1. anatase cell of 8 TiO2 units with 1 of its titanium atoms replaced by zirconium, (101) film at -2% biaxial strain, space group Cm: r2SCAN+rVV10 (remark: not checked against measurements) fractional contribution of oxygen to the valence band edge 0.97, CBM Ti fraction 0.97
2. pair of neutral Mg and K atoms in vacuum, lowest electronic state found, spin-unrestricted: scalar-relativistic CCSD(T) (remark: unlike r2SCAN's) twice the total spin projection (2S_z) at 0.6 Å 1